DFT results

Task: estimate the r2SCAN (our DFT code, on VASP's structure) result for the gallium dopant replacing silicon at film site 10, next to 6 Ti and 2 Si atoms, in sample 15 of an amorphous Ti₀.₅₀Si₀.₅₀ contact to silicon.
Answer: segregation energy E_seg from the bulk -0.44 eV and change in n-type Schottky barrier height -0.0314 eV

Task: estimate the kinetic Monte Carlo on r2SCAN (VASP) result for oxygen on the Ru(0001)-supported Pt monolayer following 1 L O₂ exposure at 350 K.
Answer: oxygen coverage 0.00 ML

Task: estimate the kinetic Monte Carlo on r2SCAN (VASP) result for atomic oxygen on the Ir(111) surface following a 10 L O₂ exposure at 450 K.
Answer: oxygen coverage 0.24 ML

Q: What does r2SCAN give for Ga_Si at the a-Zr₀.₅₀Si₀.₅₀/Si contact (plane 3, site 1, 4 Si neighbours, sample 3)?
A: The dopant-induced volume change is -0.272 Å³, the post-dopant-removal residual energy is 3e-05 eV and the unrecovered volume change after removing the dopant (magnitude) is 0.039 Å³.

Task: estimate the PET-MAD (a learned potential) result for O₂ on a one-atom-thick Re overlayer on Pd(111) (strained by -3%, O adatoms at 3/4 ML).
Answer: dissociation barrier of O₂ 0.00 eV and O₂ dissociative adsorption energy E_ads -7.79 eV

Q: What does PET-MAD (a learned potential) give for P migration along the Si³⁺–O–Si⁴⁺ bridge at the Si(001)/SiO₂ interface (model B, across site 3, ∠Si–O–Si = 128°)?
A: The total-energy change for the migration step is 0.325 eV and the diffusion barrier is 1.51 eV.

Task: estimate the PET-MAD (a learned potential, unrelaxed) result for sample 1 of Si₀.₅Ge₀.₅ contacted by amorphous Ti₀.₆₂(Si,Ge)0.38 with the Si atom at site 1 of plane 3 (adjacent to 2 Ge and 2 Si) replaced by B.
Answer: segregation energy E_seg from the bulk 0.0718 eV

Q: What does PET-MAD (a learned potential) give for a Σ3(112) grain boundary in Mo with N at interstitial site 1?
A: The mean segregation energy ΔE_seg per point defect is -1.36 eV, the boundary energy γ is -1.20 J m-2 and the volume expansion per unit boundary area is 0.435 Å.

Q: What does r2SCAN (VASP, relaxed) give for S_Ge at the a-Ti₀.₅₀(Si,Ge)0.50/Si₀.₅Ge₀.₅ interface (wide sample 2, plane 1, site 7, neighbors: 3 Ti, 1 Ge, 2 Si)?
A: The segregation energy E_seg from the bulk is -2.06 eV, the change in n-type Schottky barrier height is -0.00984 eV and the dopant-induced volume change is 4.70 Å³.

Q: What does PET-MAD (a learned potential) give for O* on the Hf(0001)-supported Ni monolayer with -2% applied strain?
A: The adsorption energy of oxygen at a coverage of 1/4 ML is -5.67 eV, the differential O adsorption energy from 1/4 to 1/2 ML is -4.56 eV, the O adsorption energy (θ = 1/2 → 1 ML) is -0.749 eV and the surface-normal vibrational wavenumber of O at 1/4 ML is 356 1/cm.

Task: estimate the PET-MAD (a learned potential) result for oxygen on a monolayer of Re on Ru(0001) at -2% strain.
Answer: adsorption energy of oxygen at a coverage of 1/4 ML -3.99 eV, differential O adsorption energy from 1/4 to 1/2 ML -4.13 eV, O adsorption energy (θ = 1/2 → 1 ML) -3.61 eV and surface-normal vibrational wavenumber of O at 1/4 ML 552 1/cm

Task: estimate the a tunnelling model on r2SCAN (VASP, relaxed) result for P_Si at the a-Ti₀.₅₀Si₀.₅₀/Si contact (plane 3, site 4, 4 Si neighbours, sample 14).
Answer: log10(ρc [Ω·cm²]) -9.33

Q: What does r2SCAN give for a Σ17(530) copper grain boundary with oxygen segregated to interstitial site 1?
A: The mean segregation energy ΔE_seg per point defect is -1.20 eV, the boundary energy γ is 0.426 J m-2, the volume expansion per unit boundary area is 0.442 Å and the specific GB resistivity γ is 0.4657 fΩ m².

Task: estimate the PET-MAD (a learned potential) result for oxygen adsorbed on +4%-strained Re(0001) with a subsurface Pt layer.
Answer: adsorption energy of oxygen at a coverage of 1/4 ML -5.04 eV, differential O adsorption energy from 1/4 to 1/2 ML -4.83 eV, O adsorption energy (θ = 1/2 → 1 ML) -3.95 eV and surface-normal vibrational wavenumber of O at 1/4 ML 481 1/cm

Q: What does LDA (SIESTA, unrelaxed, basis: double-ζ polarised, transmission mesh ang: 130) give for the O-decorated (10-11) grain boundary of Ru (interstitial site no. 3)?
A: The specific GB resistivity γ is 0.693 fΩ m².

Task: estimate the a tunnelling model on r2SCAN (VASP, relaxed, cutoff ev: 520, force limit: 0.015) result for the C impurity occupying Si site 1 in layer 1 of an amorphous Ti₀.₅₀Si₀.₅₀ contact to Si (1 Ti and 4 Si neighbors, wide sample 10).
Answer: log10(ρc [Ω·cm²]) -9.11

Task: estimate the OrbMol (a learned potential, on PBE0 structures) result for the insertion of Ga(NH₂) into the H₃Si–SiH₃ bond.
Answer: insertion barrier ΔE‡ 150.69 kJ/mol and overall reaction energy -58.90 kJ/mol

Task: estimate the a tunnelling model on HSE06 + SOC result for Sb_Si at the a-Pt₀.₅₀Si₀.₅₀/Si contact (plane 4, site 1, 4 Si neighbours, sample 1).
Answer: log10(ρc [Ω·cm²]) -9.37

Task: estimate the a tunnelling model on HSE06 + SOC result for B for Si in plane 2 (site 2, with 1 Ti and 3 Si as neighbours) at a contact of amorphous Ti0.50Si0.50 on Si, sample 16.
Answer: log10(ρc [Ω·cm²]) -8.92

Task: estimate the the mean of r2SCAN and BEEF-vdW result for O* on strained Ag(111) (ε = +3.6%).
Answer: adsorption energy of oxygen at a coverage of 1/4 ML -0.541 eV, differential O adsorption energy from 1/4 to 1/2 ML 0.383 eV, O adsorption energy (θ = 1/2 → 1 ML) 1.46 eV, Φ(1/4 ML) − Φ(clean) 1.12 eV, surface-normal vibrational wavenumber of O at 1/4 ML 319 1/cm and E(swapped) − E(unswapped) for the top two layers under oxygen 0.00 eV per atom

Q: What does PET-MAD (a learned potential) give for S hopping along Si⁴⁺-O-C(for Si⁴⁺) in amorphous SiO2, model A (across 28: Si-O-Si 140°)?
A: The total-energy change for the migration step is -0.747 eV and the diffusion barrier is 0.558 eV.

Q: What does HSE06 + SOC give for P for Si in plane 3 (site 1, with 2 Ge and 2 Si as neighbours) at a contact of amorphous Ti0.50(Si,Ge)0.50 on Si0.5Ge0.5, sample 1?
A: The segregation energy E_seg from the bulk is -0.611 eV and the change in n-type Schottky barrier height is -0.629 eV.

Task: estimate the PET-MAD (a learned potential) result for a (31-40) grain boundary in ruthenium with sulfur occupying interstice 1 and replacing the host atom at the compressed site.
Answer: mean segregation energy ΔE_seg per point defect -1.03 eV, boundary energy γ 0.76 J m-2 and volume expansion per unit boundary area 0.745 Å

Task: estimate the MP2 (PySCF) result for the insertion of SiHCl into the H₃Si–NH₂ bond.
Answer: insertion barrier ΔE‡ -27.46 kJ/mol and overall reaction energy -209.44 kJ/mol

Task: estimate the PET-MAD (a learned potential) result for a (10-11) grain boundary in Ru with a vacancy at the expanded site.
Answer: mean segregation energy ΔE_seg per point defect 0.332 eV and volume expansion per unit boundary area 0.931 Å

Q: What does r2SCAN (CP2K, on a learned potential's structure) give for Mg hopping along O-Sn(for Si⁴⁺)-O at a Si(110)/SiO2 interface, model B (around 23: Si-O-Si 139° and 128°)?
A: The total-energy change for the migration step is 2.28 eV and the diffusion barrier is 2.76 eV.

Task: estimate the PET-MAD (a learned potential) result for the C-doped Σ13(320) Mo grain boundary (interstitial positions 1 and 2 both occupied).
Answer: mean segregation energy ΔE_seg per point defect -1.78 eV, boundary energy γ 0.0921 J m-2 and volume expansion per unit boundary area 0.337 Å

Task: estimate the PET-MAD (a learned potential, unrelaxed) result for As_Si at the a-Ti₀.₅₀Si₀.₅₀/Si contact (plane 2, site 1, 4 Si neighbours, sample 15).
Answer: segregation energy E_seg from the bulk 0.14 eV

Q: What does PET-MAD (a learned potential) give for C hopping along O-Si⁴⁺-O at a Si(110)/SiO2 interface, model A (around 8: Si-O-Si 129° and 153°) at +3.2% strain?
A: The total-energy change for the migration step is -0.442 eV and the diffusion barrier is 1.81 eV.

Q: What does PET-MAD (a learned potential) give for chemisorbed O on 1 ML Al/Nb(110)?
A: The adsorption energy of oxygen at a coverage of 1/4 ML is -5.59 eV, the differential O adsorption energy from 1/4 to 1/2 ML is -5.57 eV, the O adsorption energy (θ = 1/2 → 1 ML) is -6.02 eV and the surface-normal vibrational wavenumber of O at 1/4 ML is 335 1/cm.

Q: What does LDA (SIESTA, on a learned potential's structure, single-ζ) give for a Σ13(510) Cu grain boundary with S at interstitial site 1?
A: The specific GB resistivity γ is 0.4663 fΩ m².

Q: What does r2SCAN (VASP, relaxed) give for Al_Si at the a-Ti₀.₅₀Si₀.₅₀/Si contact (plane 3, site 1, 4 Si neighbours, sample 4)?
A: The segregation energy E_seg from the bulk is -0.518 eV, the change in n-type Schottky barrier height is 0.507 eV and the dopant-induced volume change is 1.21 Å³.